DFT results

[HSE03] PbSnSSe (space group R3m), (11-20) surface, 6.4 Å film: theoretical band gap = 0.69 eV
[RPBE] SnHfSiO6 (space group P2, monoclinic): formation energy = -2.29 eV per atom
[PBE] iron palladium (11-20) (space group R-3m, rhombohedral), 5.4 Å slab: density of states within about 0.2 eV of the Fermi level = 0.884 states/eV per atom, spin polarisation near the Fermi level = -67.53 %, largest spin moment on one atom = 3.042 μB
[PBEsol] NbPdSi (001) (space group Pnma, orthorhombic), 7.4 Å slab: mean distance to the nearest neighbour = 2.504 Å, distance between the film's outermost nuclei = 5.841 Å, shortest distance between two atoms = 2.417 Å
[r2SCAN] 2H-silicon carbide (10-10), H-passivated thin film, t = 8.0 Å: electron affinity = 1.78 eV
[r2SCAN] rock-salt tin(II) telluride (space group Fm-3m, cubic), Al(Sn) defect, on 1 of 16 sublattice sites: theoretical gap between filled and empty levels = 0.000 eV
[rSCAN] cubic perovskite ScRh3B, neutral Va(Sc) defect, pure-element reservoirs, 40-atom supercell (remark: doubtful: it includes the strain energy of another functional's geometry): formation energy = 6.05 eV
[LDA] MgWO4 (space group I41/amd), (110) surface, 9.5 Å film: electron affinity = 3.88 eV
[LDA] YSc2In2N5 (space group Imm2, orthorhombic), C(N) defect (site 1 of 5), on 1 of 15 sublattice sites (remark: doubtful: the moment doesn't fit the electron count, so bands are partly filled on this k-mesh): net spin moment of the cell = 0.826 μB, largest spin moment on one atom = 0.219 μB
[PET-MAD-S 1.6 (machine-learned potential)] NaGaSe2 (101) (space group I4/mcm, tetragonal), 7.4 Å slab: surface energy = 0.51 J/m²
[r2SCAN+rVV10] ZrMoSe4 (space group P-6m2, hexagonal): lattice constant a = 3.499 Å, lattice constant c = 13.01 Å
[r2SCAN] cesium hexachlororhenate (space group Fm-3m, cubic), neutral Va(Cs) defect, 36 atoms per supercell: net spin moment of the cell = 11 μB, largest spin moment on one atom = 2.282 μB
[GFN1-xTB (tight binding)] ordered AgBr0.75Cl0.25 (space group P-43m, cubic): longitudinal speed of sound in a polycrystal = 3.059 km/s, transverse speed of sound in a polycrystal = 1.048 km/s, elastic Debye temperature = 113.4 K
[PBEsol] ordered Zr0.5Ti0.5N (space group R-3m, rhombohedral): density of states within about 0.4 eV of the Fermi level = 0.374 states/eV per atom
[PBEsol] In2NAs (space group P3m1, trigonal), S(N) defect, on 1 of 9 sublattice sites: lattice constant a = 3.939 Å, lattice constant c = 6.533 Å, mean distance from the doped site to its 4 nearest neighbours = 2.676 Å, change in volume per atom = 3.382 %
[r2SCAN] TiCoNiSi6 (100) (space group I4mm, tetragonal), 3.6 Å slab (remark: doubtful: it includes the strain energy of another functional's geometry): surface energy = 1.48 J/m²
[PBE] TaSnS4, ultrathin sheet: work function = 5.48 eV
[r2SCAN] Al2B4P3N3 (space group C2, monoclinic) (remark: doubtful: the cell and its end members may not have kept one structure): energy of mixing from AlB2N3 and AlB2P3 in the I-4m2 structure = 472.1 meV/atom
[r2SCAN+D3(BJ)] Ga4Te3S (space group Cm): volume = 28.2 Å³ per atom
[vdW-DF-cx] fluorite-type cobalt disilicide (space group Fm-3m, cubic), Cu(Co) defect, on 1 of 8 sublattice sites: density of states within about 0.4 eV of the Fermi level = 0.285 states/eV per atom
[CHGNet 0.3.0 (machine-learned potential)] CoNiF4 (space group Cmmm, orthorhombic): lowest optical phonon at the zone centre (negative if imaginary) = 59.05 cm⁻¹
[PBEsol] SiGeN2O (space group Cc): electron effective mass = 0.42 electron masses
[PBEsol] Ge7Si5 (space group R3), neutral Si vacancy (site 5 of 5), 24-atom cell, Ge-rich: formation energy = 2.48 eV
[PBE+D3(BJ)] ordered In0.5Ga0.5Se (space group P-3m1, trigonal), Fe(Ga) defect, -1.2% equibiaxial strain parallel to (0001), Fe doping level 12.5%: lattice constant a = 3.847 Å, lattice constant c = 16.32 Å, mean distance from the doped site to its 4 nearest neighbours = 2.434 Å, change in volume per atom = -0.993 %